Simulation summary

- hexagonal lanthanum(III) oxide (space group P-3m1), carbon substituting for oxygen (CO), charge -1, spin 1/2, on the O site with 6 La at a mean 2.73 Å, about D3d symmetry, nucleus: O with 4 La at 2.35 to 2.43 Å, 5.07 Å from the atom with the most spin, mean of 6 alike: HSE06 principal ¹⁷O hyperfine value (smallest in size) -2.13 MHz, principal ¹⁷O hyperfine value (middle in size) -2.15 MHz, principal ¹⁷O hyperfine value (largest in size) -4.84 MHz, core-polarization part of the isotropic ¹⁷O hyperfine coupling 0.65 MHz
- alpha-quartz silicon dioxide, aluminum substituting for silicon complexed with fluorine substituting for oxygen (AlSi–FO), charge +1, spin 1/2, about C1 symmetry, nucleus: O with 1 Si at 1.63 Å and 1 Al at 1.70 Å, 2.62 Å from the atom with the most spin: HSE06 (remark: HSE06, which gave the structure, may spread the hole too far) principal ¹⁷O hyperfine value (smallest in size) 32.9 MHz, principal ¹⁷O hyperfine value (middle in size) 33.8 MHz, principal ¹⁷O hyperfine value (largest in size) -131 MHz, core-polarization part of the isotropic ¹⁷O hyperfine coupling 46.0 MHz
- alpha-aluminium oxide, phosphorus substituting for oxygen (PO), charge 0, spin 1/2, about C2 symmetry, nucleus: O with 4 Al at 1.85 to 1.95 Å, 2.95 Å from the atom with the most spin, mean of 2 alike: HSE06 principal ¹⁷O hyperfine value (smallest in size) -5.41 MHz, principal ¹⁷O hyperfine value (middle in size) -5.44 MHz, principal ¹⁷O hyperfine value (largest in size) -12.5 MHz, core-polarization part of the isotropic ¹⁷O hyperfine coupling 1.62 MHz
- monoclinic hafnium dioxide, interstitial lithium (Li_i), charge 0, spin 1/2, about C1 symmetry, nucleus: O with 4 Hf at 2.13 to 2.25 Å, 3.82 Å from the atom with the most spin: HSE06 (remark: this charge is never the stable one) principal ¹⁷O hyperfine value (smallest in size) 0.35 MHz, principal ¹⁷O hyperfine value (middle in size) 0.84 MHz, principal ¹⁷O hyperfine value (largest in size) -10.3 MHz, core-polarization part of the isotropic ¹⁷O hyperfine coupling 2.22 MHz
- hafnon (hafnium orthosilicate), vacancy on the hafnium sublattice (VHf), charge +1, spin 1/2, about C1 symmetry, nucleus: O with 1 Si at 1.60 Å and 2 Hf at 2.14 to 2.29 Å, 2.76 Å from the atom with the most spin: HSE06 (remark: the state is in doubt) principal ¹⁷O hyperfine value (smallest in size) 2.94 MHz, principal ¹⁷O hyperfine value (middle in size) 3.09 MHz, principal ¹⁷O hyperfine value (largest in size) -11.1 MHz, core-polarization part of the isotropic ¹⁷O hyperfine coupling 3.70 MHz
- wurtzite ZnO (space group P63mc), Ga on Zn's site next to a vacancy of Zn, charge 0, spin 1/2, about C1 symmetry, nucleus: O with 3 Zn at 2.00 to 2.01 Å, with the most spin: HSE06 principal ¹⁷O hyperfine value (smallest in size) 70.2 MHz, principal ¹⁷O hyperfine value (middle in size) 70.3 MHz, principal ¹⁷O hyperfine value (largest in size) -307 MHz, core-polarization part of the isotropic ¹⁷O hyperfine coupling 108 MHz
- alpha-quartz GeO2 (space group P3121), vacancy of O next to a vacancy of O, charge +1, spin 1/2, about C1 symmetry, nucleus: O with 2 Ge at 1.73 to 1.76 Å, 3.47 Å from the atom with the most spin: HSE06 (remark: this charge is never the stable one) principal ¹⁷O hyperfine value (smallest in size) -19.2 MHz, principal ¹⁷O hyperfine value (middle in size) -19.4 MHz, principal ¹⁷O hyperfine value (largest in size) -42.2 MHz, core-polarization part of the isotropic ¹⁷O hyperfine coupling 5.83 MHz
- beta-Ga2O3 (space group C2/m), N on O's site next to a vacancy of Ga, charge -1, spin 1/2, on the Ga site with 4 O at a mean 1.84 Å and the O site with 3 Ga at a mean 1.87 Å, about C1 symmetry, nucleus: O with 3 Ga at 1.89 to 1.94 Å, 2.62 Å from the atom with the most spin: HSE06 (remark: this charge is never the stable one) principal ¹⁷O hyperfine value (smallest in size) -7.41 MHz, principal ¹⁷O hyperfine value (middle in size) -7.57 MHz, principal ¹⁷O hyperfine value (largest in size) -20.0 MHz, core-polarization part of the isotropic ¹⁷O hyperfine coupling 3.00 MHz
- rutile titania (space group P42/mnm), vacancy on the oxygen sublattice (VO), charge 0, spin 1, about C1 symmetry, nucleus: O with 3 Ti at 1.88 to 1.98 Å, 5.8 Å from the atom with the most spin: HSE06 principal ¹⁷O hyperfine value (smallest in size) 0.13 MHz, principal ¹⁷O hyperfine value (middle in size) 4.49 MHz, principal ¹⁷O hyperfine value (largest in size) 5.59 MHz, core-polarization part of the isotropic ¹⁷O hyperfine coupling -0.64 MHz
- monoclinic ZrO2 (space group P21/c), Ti on Zr's site, charge -2, spin 1, about C1 symmetry, nucleus: O with 3 Zr at 2.12 to 2.18 Å and 1 Ti at 2.35 Å, 2.35 Å from the atom with the most spin: HSE06 principal ¹⁷O hyperfine value (smallest in size) -0.48 MHz, principal ¹⁷O hyperfine value (middle in size) 0.68 MHz, principal ¹⁷O hyperfine value (largest in size) 2.21 MHz, core-polarization part of the isotropic ¹⁷O hyperfine coupling 0.33 MHz
- magnesia, boron substituting for magnesium (BMg), charge 0, spin 1/2, about C3v symmetry, nucleus: O with 6 Mg at 2.04 to 2.13 Å, 4.18 Å from the atom with the most spin, mean of 6 alike: HSE06 principal ¹⁷O hyperfine value (smallest in size) -4.87 MHz, principal ¹⁷O hyperfine value (middle in size) -4.90 MHz, principal ¹⁷O hyperfine value (largest in size) -5.88 MHz, core-polarization part of the isotropic ¹⁷O hyperfine coupling 0.09 MHz
- IGZO (space group P2/m), phosphorus substituting for oxygen (PO), Ga and Zn ordered in rows, charge 0, spin 1/2, on the O site with 2 Ga and 2 Zn at a mean 2.03 Å, about Cs symmetry, nucleus: O with 2 Ga at 1.86 to 1.87 Å and 1 Zn at 2.04 Å, 2.96 Å from the atom with the most spin: HSE06 (remark: this charge is never the stable one) principal ¹⁷O hyperfine value (smallest in size) -23.3 MHz, principal ¹⁷O hyperfine value (middle in size) -23.5 MHz, principal ¹⁷O hyperfine value (largest in size) -42.6 MHz, core-polarization part of the isotropic ¹⁷O hyperfine coupling 4.79 MHz